Simulation summary

Formula & Symmetry & Case & Functional & Remark & Result \\
\hline
O substituting for N at the Σ3 (111)[1-10] symmetric tilt grain boundary in rock-salt TiN & - & ground-state solute position, one solute per 0.70 nm² of boundary & r²SCAN & - & shortest O-Ti distance from the solute 2.17 Å; shortest O-N distance from the solute 2.59 Å; Bader charge of the oxygen solute -1.44 e; Voronoi volume VV of solute O 10.3 Å3 \\
cubic IrAl & Pm-3m & Rh_{Al} & RPBE on r²SCAN geometries & not checked against measurements; may not be converged with the cell's size & defect formation energy of dissolved Rh, chemical potentials fixed by bulk Rh and bulk Al 2.48 eV \\
the reaction PtF6(g) + 3 HCHO(g) → Pt(s) + 3 CO(g) + 6 HF(g) & - & - & optB88-vdW//rev-vdW-DF2 & this method missed its lab check, putting depositions too far uphill & electronic contribution to the reaction energy -7.16 eV; Gibbs free energy change at 200 °C for gaseous reactants and products each at 1 bar -10.58 eV; Gibbs free energy change at 300 °C for gaseous reactants and products each at 1 bar -11.27 eV; Gibbs free energy change at 400 °C for gaseous reactants and products each at 1 bar -11.96 eV \\
a Si dangling bond (backed by two O and one Si) with added F near the interface of SiO2 on Si(001) (model 2) & - & 0.9 Å into the amorphous SiO2 from interface 1 & HSE06 & one site in one model; the defect moves or rebonds away from this site; the site was built around H, so may be tight; a lower structure may be missing; not checked against measurements & passivation energy E_pass vs. molecular F2 (EF = Ev + Eg/2 of Si, exothermic if negative) -4.44 eV; energy change on passivation by HF, giving off 1/2 H2, with the Fermi level at the centre of the silicon band gap (negative if energy is released) -1.54 eV \\